bare α-quartz SiO2(0001), closed by siloxane bridges, etch step (*O)2SiF2 + HCl(g) → (*O)SiClF2 + *OH (HCl breaking the Si-O back bond; once the site has reacted with 2 HF), 1.44 nm² cell; r2SCAN+rVV10 (remark: charges from the smooth valence density); net atomic charge of the reacting Si in the TS from Bader analysis 3.23 e; net atomic charge of the reacting O in the TS from Bader analysis -1.55 e; net atomic charge of the reacting Cl in the TS from Bader analysis -0.60 e; net atomic charge of the reacting H in the TS from Bader analysis 0.57 e
short-circuited Al(111)/wurtzite Al0.86Sc0.14N(0001)/Al(111) capacitor, thickness 8 cation planes, cation-ordered alloy (zigzag chains of the less abundant cation), fcc-Al strained in plane to the ferroelectric, atomically sharp interfaces, monodomain; r2SCAN+rVV10 (remark: this method missed its lab check; an electrode reconstructed; includes any change in the interface's bonding); change in electron Schottky barrier height on polarization reversal (P away from minus toward the electrode) -0.25 eV; effective screening length of the metal–ferroelectric interface -0.009 Å
NbN (P-6m2), Na migration by the vacancy mechanism, on Nb's site, paired with a vacancy of Nb; optB86b-vdW on r2SCAN geometries (remark: not checked against measurements; a structure wasn't relaxed in its final electronic state); binding energy of the solute–vacancy pair (positive values mean binding) 0.64 eV
third reaction intermediate for H3PO4-induced rupture of the Si-O bond in a SiF3-OSiH3 cluster representing SiO2, in aqueous solution, 6 further explicit waters, etchant at 1 mol/L, associative path; at this point: adduct; B3LYP-D4/C-PCM; length of the Si–O bond to the leaving group 1.894 Å
Ti3SiC2 (P63/mmc, no. 194), Na_i; RPBE on r2SCAN geometries (remark: not checked against measurements; it pushes an atom of Si off its site); heat of solution of Na from bulk sodium 3.76 eV
zinc-blende BN, Si_i; G0W0 from r2SCAN + r2SCAN relaxation energies (remark: a lower state may be missing; the guest may have taken a host atom's site; the host's gap may be too narrow; not converged with the cell's size; not checked against measurements); (+/0) charge transition level above the VBM 3.61 eV
MgZnO2 (Pmc21) with 12.5% of the Zn sites occupied by Al (2.6×10²¹ cm⁻³), chemically ordered alloy, periodic neutral impurities, r2SCAN lattice of the undoped host, spin-orbit coupling neglected; LAK on r2SCAN geometries (remark: not checked against measurements); Fermi energy measured from the bottom of the conduction band for rigid filling of the undoped host bands with as many electrons 1.553 eV; density of states at E_F with the host bands unperturbed and E_F shifted to give the same electron concentration 3.4e+21 per eV per cm³
amorphous ternary oxide containing gallium and zinc in a mole ratio of 2 to 1, H atom (neighbours Ga at 1.62 Å (which has 3 O), Zn at 1.88 Å (3 O); nearest O at 2.55 and 2.72 Å) at an O vacancy holding one H (charge 0; as H on metal; the missing O was bonded to 2 Ga and 1 Zn; nearest metals Ga at 1.7 Å, Ga at 1.9 Å, Zn at 2.0 Å, Zn at 3.1 Å and Ga at 3.3 Å); LAK on r2SCAN geometries (remark: not checked against measurements; a learned potential made the glass; it may ionize in a larger cell; this form is never the stable one in HSE06); ¹H a_iso 98 MHz; ¹H A-tensor principal value (smallest by absolute value) 93.0 MHz; second-strongest principal hyperfine coupling to the hydrogen-1 nucleus 96.0 MHz; ¹H hyperfine interaction along the principal axis of strongest coupling 104 MHz
gas-phase dissociative electron attachment e⁻ + ScCl2(OSiMe3) → ScCl(OSiMe3) + Cl⁻; CCSD(T)//ωB97X-D3(BJ) (remark: not checked against measurements); thermochemical threshold at 0 K 1.81 eV
amorphous ternary oxide containing indium and zinc in a mole ratio of 1 to 2, Zn atom (bonded to 5 O; 3.63 Å from the defect) at interstitial H (charge +1; as a hydroxyl; nearest metals Zn at 2.5 Å, In at 2.6 Å, Zn at 2.6 Å, Zn at 2.6 Å and In at 3.0 Å); LAK on r2SCAN geometries (remark: such values missed their lab check; a learned potential made the glass; includes a lasting rearrangement of the glass; the sign means little, as η is near 1); ⁶⁷Zn quadrupole coupling constant (C_Q) -12.6 MHz
amorphous mixed oxide of indium, gallium and zinc in the atomic proportions 10:1:1, In atom (with a share of the trapped electrons; neighbours O at 2.00, 2.17, 2.30 and 2.65 Å; nearest metal In at 2.88 Å; 4.3 Å from the defect) at interstitial H (charge -1; as a hydroxyl; nearest metals In at 2.7 Å, In at 2.8 Å, In at 2.8 Å, In at 3.0 Å and In at 3.0 Å); HSE06 ΔSCF on r2SCAN geometries (remark: not checked against measurements; a learned potential made the glass; metals trap two of the electrons, and in HSE06 such forms are almost never as stable as charge +1; includes a lasting rearrangement of the glass; without the cell's charged background, about 0.2 eV higher per unit of positive charge); E_B(In 3d) − ⟨E_B(In 3d, defect-free film)⟩ -0.06 eV
2H-MoSe2, Cr_i; r2SCAN+rVV10 with HSE06 band edges (remark: a lower state may be missing; a charge may not be stable; a further charge may be stable); upper limit of the stable charge-state range 2 e
hydroxylated α-Al2O3(1-102) with terminal and bridging OH densities of 4.1 and 4.1 nm⁻², gain peak (mostly the O-H stretch of hydrogen-bonded OH bonded to three Al; the higher in wavenumber of 2 such) in the infrared difference spectrum (after less before, reacting groups only, field normal to the surface, 20 cm-1 line width) of the step O-H* + HfCl4 → O-HfCl3* + HCl, 1.2 nm² per periodic cell; r2SCAN+rVV10 (remark: not checked against measurements; the product may have lower forms); gain in integrated IR intensity per cell, taken as that of one line of matching height 98 km/mol
rutile SnO2 (P42/mnm, no. 136), Al_Sn, electrically neutral, paramagnetic with 1 unpaired e⁻; HSE06 hybrid DFT; on-site force constant of Al along the softest direction 12.1 eV/Å²; intermediate principal on-site spring constant k_mid of aluminum 14.8 eV/Å²; maximum principal value of the onsite force-constant tensor Φ_ii of the aluminum atom 17.5 eV/Å²
vacuum-separated HfO2 (111) slab containing 8 cation planes and constructed from the non-centrosymmetric orthorhombic structure (space group Pca2_1), polar c axis, 4 O replaced with F (2 F per O) on each face of a 45 Å² surface cell; r2SCAN+rVV10 (remark: not checked against measurements); bulk-referenced out-of-plane strain between cation planes 2 and 3 (labeled from the face with positive bound polarization charge) 0.2 %; bulk-referenced out-of-plane strain between cation planes 3 and 4 (labeled from the face with positive bound polarization charge) 0.6 %; bulk-referenced out-of-plane strain between cation planes 4 and 5 (labeled from the face with positive bound polarization charge) 0.7 %; bulk-referenced out-of-plane strain between cation planes 5 and 6 (labeled from the face with positive bound polarization charge) 0.9 %; bulk-referenced out-of-plane strain between cation planes 6 and 7 (labeled from the face with positive bound polarization charge) 1.1 %
NiSi2 (Fm-3m, no. 225), vacancy-mediated migration of chromium, substitutional on the Ni site, paired with V_Ni; PBEsol on r2SCAN geometries (remark: not checked against measurements); binding energy of the solute–vacancy pair (positive values mean binding) 0.05 eV